1. interstitial H near the interface of amorphous Al2O3 on amorphous SiO2, 0.3 Å into the amorphous SiO2 from interface 2, bonded to 1 O at charge +1, bonded to 1 Al at charge -1: HISS (remark: one site in one model; a metastable level in HSE06; the H stays a proton, with its electrons on the stack's own atoms; the same calculation in HSE06 missed its lab check) Fermi level above the amorphous Al2O3 VBM at which charge states +1 and 0 have equal formation energy 6.04 eV, Fermi level above the amorphous Al2O3 VBM at which charge states 0 and -1 have equal formation energy 3.30 eV